First-principles data

When rhombohedral SnZnIrSr (R3m) is calculated with r2SCAN meta-GGA, the plasma frequency is 3.76 eV, the rms Fermi velocity ⟨v_F²⟩^(1/2) is 7.24 ×10⁵ m/s, the resistivity–mean free path product (ρλ) is 26.4 ×10⁻¹⁶ Ω m², the min. plasma freq. is 1.94 eV, the Drude plasma energy (maximum over directions) is 4.39 eV and the resistivity–mean free path product along the best axis is 19.3 ×10⁻¹⁶ Ω m². We ran r2SCAN+rVV10 on monoclinic InAg2Se3 (Cc) and found that its plasma frequency is 2.36 eV, its rms Fermi velocity ⟨v_F²⟩^(1/2) is 3.34 ×10⁵ m/s, its resistivity–mean free path product (ρλ) is 31.8 ×10⁻¹⁶ Ω m², its min. plasma freq. is 2.01 eV, its Drude plasma energy (maximum over directions) is 2.78 eV and its resistivity–mean free path product along the best axis is 22.6 ×10⁻¹⁶ Ω m². We ran r2SCAN meta-GGA on tetragonal Al8Cr4Th (I4/mmm) and found that its plasma frequency is 2.22 eV, its rms Fermi velocity ⟨v_F²⟩^(1/2) is 2.93 ×10⁵ m/s, its resistivity–mean free path product (ρλ) is 31.3 ×10⁻¹⁶ Ω m², its min. plasma freq. is 1.79 eV, its Drude plasma energy (maximum over directions) is 2.40 eV and its resistivity–mean free path product along the best axis is 27.2 ×10⁻¹⁶ Ω m². We ran r2SCAN+U on trigonal Fe2YSr3O9 (P-3m1) and found that its plasma frequency is 2.20 eV, its rms Fermi velocity ⟨v_F²⟩^(1/2) is 4.16 ×10⁵ m/s, its resistivity–mean free path product (ρλ) is 42.9 ×10⁻¹⁶ Ω m², its min. plasma freq. is 2.19 eV, its Drude plasma energy (maximum over directions) is 2.23 eV and its resistivity–mean free path product along the best axis is 42.0 ×10⁻¹⁶ Ω m². We ran r2SCAN meta-GGA on orthorhombic Sc3Si5 (Fdd2) and found that its plasma frequency is 3.19 eV, its rms Fermi velocity ⟨v_F²⟩^(1/2) is 4.39 ×10⁵ m/s, its resistivity–mean free path product (ρλ) is 23.1 ×10⁻¹⁶ Ω m², its min. plasma freq. is 2.55 eV, its Drude plasma energy (maximum over directions) is 3.77 eV and its resistivity–mean free path product along the best axis is 18.1 ×10⁻¹⁶ Ω m². We ran r2SCAN meta-GGA on orthorhombic Ni5HoSi3 (Pnma) and found that its plasma frequency is 2.74 eV, its rms Fermi velocity ⟨v_F²⟩^(1/2) is 2.94 ×10⁵ m/s, its resistivity–mean free path product (ρλ) is 20.6 ×10⁻¹⁶ Ω m², its min. plasma freq. is 1.94 eV, its Drude plasma energy (maximum over directions) is 3.72 eV and its resistivity–mean free path product along the best axis is 11.7 ×10⁻¹⁶ Ω m². When MnGe2 (C2/m) is calculated with r2SCAN meta-GGA, the plasma frequency is 3.66 eV, the rms Fermi velocity ⟨v_F²⟩^(1/2) is 4.02 ×10⁵ m/s, the resistivity–mean free path product (ρλ) is 15.9 ×10⁻¹⁶ Ω m², the min. plasma freq. is 3.10 eV, the Drude plasma energy (maximum over directions) is 4.37 eV and the resistivity–mean free path product along the best axis is 11.7 ×10⁻¹⁶ Ω m². We ran r2SCAN+rVV10 on monoclinic CeRb2CsI8 (P2/m) and found that its plasma frequency is 1.98 eV, its rms Fermi velocity ⟨v_F²⟩^(1/2) is 3.26 ×10⁵ m/s, its resistivity–mean free path product (ρλ) is 129 ×10⁻¹⁶ Ω m², its Drude plasma energy (maximum over directions) is 3.41 eV, its resistivity–mean free path product along the best axis is 45.8 ×10⁻¹⁶ Ω m² and its spin polarisation of the current is -8 %. We ran r2SCAN meta-GGA on monoclinic ZnAu2Ca8 (Cm) and found that its plasma frequency is 2.24 eV, its rms Fermi velocity ⟨v_F²⟩^(1/2) is 3.06 ×10⁵ m/s, its resistivity–mean free path product (ρλ) is 32.5 ×10⁻¹⁶ Ω m², its min. plasma freq. is 1.95 eV, its Drude plasma energy (maximum over directions) is 2.50 eV and its resistivity–mean free path product along the best axis is 27.7 ×10⁻¹⁶ Ω m². We ran r2SCAN meta-GGA on LaMg5Rh2 (Immm) and found that its plasma frequency is 4.44 eV, its rms Fermi velocity ⟨v_F²⟩^(1/2) is 6.14 ×10⁵ m/s, its resistivity–mean free path product (ρλ) is 16.2 ×10⁻¹⁶ Ω m², its min. plasma freq. is 4.23 eV, its Drude plasma energy (maximum over directions) is 4.76 eV and its resistivity–mean free path product along the best axis is 13.7 ×10⁻¹⁶ Ω m². When Ba3Ag4Ga4 (Immm) is calculated with r2SCAN meta-GGA, the plasma frequency is 3.63 eV, the rms Fermi velocity ⟨v_F²⟩^(1/2) is 4.54 ×10⁵ m/s, the resistivity–mean free path product (ρλ) is 18.1 ×10⁻¹⁶ Ω m², the min. plasma freq. is 2.67 eV, the Drude plasma energy (maximum over directions) is 4.10 eV and the resistivity–mean free path product along the best axis is 13.7 ×10⁻¹⁶ Ω m². We ran r2SCAN meta-GGA on cubic RuCo4Hf (F-43m) and found that its plasma frequency is 3.25 eV, its rms Fermi velocity ⟨v_F²⟩^(1/2) is 2.26 ×10⁵ m/s, its resistivity–mean free path product (ρλ) is 13.3 ×10⁻¹⁶ Ω m² and its spin polarisation of the current is 45 %. We ran r2SCAN meta-GGA on Hf3InCN (P-3m1) and found that its plasma frequency is 2.94 eV, its rms Fermi velocity ⟨v_F²⟩^(1/2) is 4.24 ×10⁵ m/s, its resistivity–mean free path product (ρλ) is 25.7 ×10⁻¹⁶ Ω m², its min. plasma freq. is 1.36 eV, its Drude plasma energy (maximum over directions) is 3.47 eV and its resistivity–mean free path product along the best axis is 18.7 ×10⁻¹⁶ Ω m². When Sc4Cu3Au (Pmmm) is calculated with r2SCAN meta-GGA, the plasma frequency is 4.83 eV, the rms Fermi velocity ⟨v_F²⟩^(1/2) is 5.02 ×10⁵ m/s, the resistivity–mean free path product (ρλ) is 11.1 ×10⁻¹⁶ Ω m², the min. plasma freq. is 4.56 eV, the Drude plasma energy (maximum over directions) is 5.23 eV and the resistivity–mean free path product along the best axis is 9.31 ×10⁻¹⁶ Ω m². When La2PdAl4Ge2 (I4/mmm) is calculated with r2SCAN meta-GGA, the plasma frequency is 3.64 eV, the rms Fermi velocity ⟨v_F²⟩^(1/2) is 4.92 ×10⁵ m/s, the resistivity–mean free path product (ρλ) is 19.1 ×10⁻¹⁶ Ω m², the min. plasma freq. is 1.95 eV, the Drude plasma energy (maximum over directions) is 4.24 eV and the resistivity–mean free path product along the best axis is 14.3 ×10⁻¹⁶ Ω m². When tetragonal In2Pt2CoSc5 (P4/mbm) is calculated with r2SCAN meta-GGA, the plasma frequency is 2.38 eV, the rms Fermi velocity ⟨v_F²⟩^(1/2) is 2.68 ×10⁵ m/s, the resistivity–mean free path product (ρλ) is 26.4 ×10⁻¹⁶ Ω m², the min. plasma freq. is 2.20 eV, the Drude plasma energy (maximum over directions) is 2.70 eV and the resistivity–mean free path product along the best axis is 25.2 ×10⁻¹⁶ Ω m². When monoclinic Nb2TiC2 (C2/c) is calculated with r2SCAN meta-GGA, the plasma frequency is 3.63 eV, the rms Fermi velocity ⟨v_F²⟩^(1/2) is 3.10 ×10⁵ m/s, the resistivity–mean free path product (ρλ) is 13.2 ×10⁻¹⁶ Ω m², the min. plasma freq. is 2.55 eV, the Drude plasma energy (maximum over directions) is 4.78 eV and the resistivity–mean free path product along the best axis is 8.65 ×10⁻¹⁶ Ω m². When ZrV2Al5 (I4/mmm) is calculated with r2SCAN meta-GGA, the plasma frequency is 3.00 eV, the rms Fermi velocity ⟨v_F²⟩^(1/2) is 2.96 ×10⁵ m/s, the resistivity–mean free path product (ρλ) is 18.6 ×10⁻¹⁶ Ω m², the min. plasma freq. is 2.19 eV, the Drude plasma energy (maximum over directions) is 3.33 eV and the resistivity–mean free path product along the best axis is 15.4 ×10⁻¹⁶ Ω m². When rhombohedral SnZr2N (R-3m) is calculated with r2SCAN meta-GGA, the plasma frequency is 5.54 eV, the rms Fermi velocity ⟨v_F²⟩^(1/2) is 6.84 ×10⁵ m/s, the resistivity–mean free path product (ρλ) is 11.7 ×10⁻¹⁶ Ω m², the min. plasma freq. is 4.20 eV, the Drude plasma energy (maximum over directions) is 6.10 eV and the resistivity–mean free path product along the best axis is 9.86 ×10⁻¹⁶ Ω m². When monoclinic Sn3InBa2 (Cm) is calculated with r2SCAN meta-GGA, the plasma frequency is 2.88 eV, the rms Fermi velocity ⟨v_F²⟩^(1/2) is 5.18 ×10⁵ m/s, the resistivity–mean free path product (ρλ) is 31.8 ×10⁻¹⁶ Ω m², the min. plasma freq. is 2.65 eV, the Drude plasma energy (maximum over directions) is 3.01 eV and the resistivity–mean free path product along the best axis is 29.5 ×10⁻¹⁶ Ω m². When tetragonal GaPt5Y2 (I4mm) is calculated with r2SCAN meta-GGA, the plasma frequency is 3.37 eV, the rms Fermi velocity ⟨v_F²⟩^(1/2) is 5.27 ×10⁵ m/s, the resistivity–mean free path product (ρλ) is 24.2 ×10⁻¹⁶ Ω m², the min. plasma freq. is 3.31 eV, the Drude plasma energy (maximum over directions) is 3.48 eV and the resistivity–mean free path product along the best axis is 22.0 ×10⁻¹⁶ Ω m². We ran r2SCAN meta-GGA on monoclinic Pd6IrTa2 (C2/m) and found that its plasma frequency is 3.45 eV, its rms Fermi velocity ⟨v_F²⟩^(1/2) is 3.66 ×10⁵ m/s, its resistivity–mean free path product (ρλ) is 16.5 ×10⁻¹⁶ Ω m², its min. plasma freq. is 2.99 eV, its Drude plasma energy (maximum over directions) is 3.70 eV and its resistivity–mean free path product along the best axis is 14.8 ×10⁻¹⁶ Ω m². When Eu2Co(SO4)2(TeO3)2 (P-1) is calculated with r2SCAN+U, the plasma frequency is 0.39 eV, the rms Fermi velocity ⟨v_F²⟩^(1/2) is 0.47 ×10⁵ m/s, the resistivity–mean free path product (ρλ) is 192 ×10⁻¹⁶ Ω m², the min. plasma freq. is 0.14 eV, the Drude plasma energy (maximum over directions) is 0.64 eV and the resistivity–mean free path product along the best axis is 86.9 ×10⁻¹⁶ Ω m². We ran r2SCAN meta-GGA on orthorhombic Fe3MoTa4 (Pmmm) and found that its plasma frequency is 3.26 eV, its rms Fermi velocity ⟨v_F²⟩^(1/2) is 3.02 ×10⁵ m/s, its resistivity–mean free path product (ρλ) is 15.4 ×10⁻¹⁶ Ω m², its min. plasma freq. is 3.14 eV, its Drude plasma energy (maximum over directions) is 3.35 eV and its resistivity–mean free path product along the best axis is 14.4 ×10⁻¹⁶ Ω m². We ran r2SCAN meta-GGA on orthorhombic Ag5PtSr6 (Cmmm) and found that its plasma frequency is 4.75 eV, its rms Fermi velocity ⟨v_F²⟩^(1/2) is 5.84 ×10⁵ m/s, its resistivity–mean free path product (ρλ) is 13.7 ×10⁻¹⁶ Ω m², its min. plasma freq. is 4.61 eV, its Drude plasma energy (maximum over directions) is 4.96 eV and its resistivity–mean free path product along the best axis is 12.4 ×10⁻¹⁶ Ω m². We ran r2SCAN meta-GGA on Co2NiZnC (P4/mmm) and found that its plasma frequency is 1.46 eV, its rms Fermi velocity ⟨v_F²⟩^(1/2) is 2.39 ×10⁵ m/s, its resistivity–mean free path product (ρλ) is 75.4 ×10⁻¹⁶ Ω m², its min. plasma freq. is 1.33 eV, its Drude plasma energy (maximum over directions) is 1.52 eV and its resistivity–mean free path product along the best axis is 63.0 ×10⁻¹⁶ Ω m². We ran r2SCAN meta-GGA on tetragonal MoWV (I4mm) and found that its plasma frequency is 6.85 eV, its rms Fermi velocity ⟨v_F²⟩^(1/2) is 8.33 ×10⁵ m/s, its resistivity–mean free path product (ρλ) is 9.04 ×10⁻¹⁶ Ω m², its min. plasma freq. is 6.60 eV, its Drude plasma energy (maximum over directions) is 6.97 eV and its resistivity–mean free path product along the best axis is 8.75 ×10⁻¹⁶ Ω m². When cubic Ni7Co (Fm-3m) is calculated with r2SCAN meta-GGA, the plasma frequency is 6.74 eV, the rms Fermi velocity ⟨v_F²⟩^(1/2) is 4.32 ×10⁵ m/s, the resistivity–mean free path product (ρλ) is 6.19 ×10⁻¹⁶ Ω m² and the spin polarisation of the current is 50 %. We ran r2SCAN meta-GGA on HfZrPd6 (P63/mmc) and found that its plasma frequency is 2.88 eV, its rms Fermi velocity ⟨v_F²⟩^(1/2) is 5.42 ×10⁵ m/s, its resistivity–mean free path product (ρλ) is 36.0 ×10⁻¹⁶ Ω m², its min. plasma freq. is 2.71 eV, its Drude plasma energy (maximum over directions) is 3.20 eV and its resistivity–mean free path product along the best axis is 26.8 ×10⁻¹⁶ Ω m². We ran r2SCAN meta-GGA on hexagonal Nd5Ge3C (P63/mcm) and found that its plasma frequency is 1.62 eV, its rms Fermi velocity ⟨v_F²⟩^(1/2) is 1.61 ×10⁵ m/s, its resistivity–mean free path product (ρλ) is 34.1 ×10⁻¹⁶ Ω m², its min. plasma freq. is 0.94 eV, its Drude plasma energy (maximum over directions) is 2.46 eV and its resistivity–mean free path product along the best axis is 15.2 ×10⁻¹⁶ Ω m². We ran r2SCAN meta-GGA on Mg2Pd4SnBi (R-3m) and found that its plasma frequency is 5.90 eV, its rms Fermi velocity ⟨v_F²⟩^(1/2) is 8.53 ×10⁵ m/s, its resistivity–mean free path product (ρλ) is 12.2 ×10⁻¹⁶ Ω m², its min. plasma freq. is 5.89 eV, its Drude plasma energy (maximum over directions) is 5.90 eV and its resistivity–mean free path product along the best axis is 12.1 ×10⁻¹⁶ Ω m². We ran r2SCAN meta-GGA on monoclinic RhRu2 (C2/m) and found that its plasma frequency is 6.99 eV, its rms Fermi velocity ⟨v_F²⟩^(1/2) is 5.23 ×10⁵ m/s, its resistivity–mean free path product (ρλ) is 5.69 ×10⁻¹⁶ Ω m², its min. plasma freq. is 6.00 eV, its Drude plasma energy (maximum over directions) is 7.77 eV and its resistivity–mean free path product along the best axis is 4.76 ×10⁻¹⁶ Ω m².